DFT results

- AgCs4O2RbSe in P4/mmm: HSEsol computed direct band gap 2.263 eV
- Ag6GeSO8 in I41/amd, -0.5% biaxial strain in the (001) plane: r2SCAN elastic strain energy 0.242 meV atom⁻¹, mean biaxial stress (tension positive) -0.403 GPa